Calculated properties

| Compound | Space group | Case | Theory | Result |
|---|---|---|---|---|
| Nb₂CoGaS₂ (niobium cobalt gallium sulfide) | Pm | - | PET-OMat-S (machine-learned potential) | lowest optical phonon at the zone centre (negative if imaginary) 111.0 cm⁻¹ |
| A15 trivanadium silicide | - | - | DFT-PBEsol | lowest optical phonon at the zone centre (negative if imaginary) 94.57 cm⁻¹ |
| ZrAgZnC₂ (zirconium silver zinc carbide) | I-4m2 | biaxial ε∥ = -1.6%, (001) plane | DFT-PBE | lowest optical phonon at the zone centre (negative if imaginary) 17.39 cm⁻¹ |
| CaSrO4 | I422 | +1.5% uniaxial strain along [001] | CHGNet 0.3.0 (machine-learned potential) | lowest optical phonon at the zone centre (negative if imaginary) 96.14 cm⁻¹ |
| 1T-NbSe2 | P-3m1 | -1.5% biaxial strain in the (0001) plane, other dimensions held | GFN1-xTB (tight binding) | lowest optical phonon at the zone centre (negative if imaginary) 113.4 cm⁻¹ |
| vanadium disulfide (VS₂) | - | two-dimensional (2D) nanosheet, in-plane uniaxial ε = +3%, ⊥ shortest lattice translation | DFT (LDA) | lowest optical phonon at the zone centre (negative if imaginary) 247.3 cm⁻¹ |
| Sn₂SiGeO₈ | Cmmm | - | rigid-ion Morse (force field) | lowest optical phonon at the zone centre (negative if imaginary) 54.15 cm⁻¹ |
| Cs3RbCl4 | Cmmm | - | PET-OMat-S (machine-learned potential) | lowest optical phonon at the zone centre (negative if imaginary) 26.13 cm⁻¹ |
| Li₂LuCl₅ (lithium lutetium chloride) | I4/m | - | SevenNet-l3i5 (machine-learned potential) | lowest optical phonon at the zone centre (negative if imaginary) -31.55 cm⁻¹ |
| tetragonal bismuth oxychloride | - | at 8 gigapascals | PET-OMat-S+D3(BJ) (machine-learned potential) | lowest optical phonon at the zone centre (negative if imaginary) 84.10 cm⁻¹ |
| InGaSe₂ (indium gallium selenide) | P-6m2 | - | PBE+D3(BJ) | lowest optical phonon at the zone centre (negative if imaginary) 23.82 cm⁻¹ |
| HfTi₃V₂N₆ (hafnium titanium vanadium nitride) | Pmm2 | - | GFN1-xTB (tight binding) | lowest optical phonon at the zone centre (negative if imaginary) 106.5 cm⁻¹ |
| Sr₂RuNbO₆ (strontium ruthenium niobium oxide) | P4/mmm | - | MACE-MPA-0 (machine-learned potential) | lowest optical phonon at the zone centre (negative if imaginary) 60.55 cm⁻¹ |
| Au2PdIn | P4/mmm | -1% biaxial strain in the (001) plane | DFT-PBEsol | lowest optical phonon at the zone centre (negative if imaginary) 73.49 cm⁻¹ |
| KLi₆BiO₆ (potassium lithium bismuth oxide) | R-3m | +1% [1-100] uniaxial strain | DFT-PBE | lowest optical phonon at the zone centre (negative if imaginary) 79.38 cm⁻¹; mean electronic relative permittivity 3.842; long-wavelength refractive index (mean over directions) 1.960 |
| rocksalt hafnium carbide | - | +2% [001] uniaxial strain | DFT-PBEsol | lowest optical phonon at the zone centre (negative if imaginary) 400.8 cm⁻¹ |
| NaLaHf₂O₆ (sodium lanthanum hafnium oxide) | I-42m | - | SevenNet-l3i5 (machine-learned potential) | lowest optical phonon at the zone centre (negative if imaginary) -118.4 cm⁻¹ |
| Ga4P2AsSb | I-4 | - | GFN1-xTB (tight binding) | lowest optical phonon at the zone centre (negative if imaginary) 60.15 cm⁻¹ |
| WMoSe4 | P-6m2 | +2.25% biaxial strain in the (0001) plane | rev-vdW-DF2 | lowest optical phonon at the zone centre (negative if imaginary) 14.35 cm⁻¹ |
| HgIn | R-3m | -2.4% biaxial strain in the (0001) plane | DFT-PBEsol | lowest optical phonon at the zone centre (negative if imaginary) 61.63 cm⁻¹ |
| AlCu intermetallic | P4/mmm | biaxial ε∥ = -1%, (110) plane | DFT-PBEsol | lowest optical phonon at the zone centre (negative if imaginary) 242.1 cm⁻¹ |
| ZrPCl | P3m1 | biaxial ε∥ = +0.8%, (0001) plane | PBE+D3(BJ) | lowest optical phonon at the zone centre (negative if imaginary) 131.4 cm⁻¹; mean electronic relative permittivity 9.746; long-wavelength refractive index (mean over directions) 3.122 |
| SiGe | P63/mmc | +2.4% uniaxial strain along [11-20], other dimensions held | GFN1-xTB (tight binding) | lowest optical phonon at the zone centre (negative if imaginary) 51.09 cm⁻¹ |
| zincblende indium arsenide | - | +1% [111] uniaxial strain | DFT-PBE | lowest optical phonon at the zone centre (negative if imaginary) 198.6 cm⁻¹ |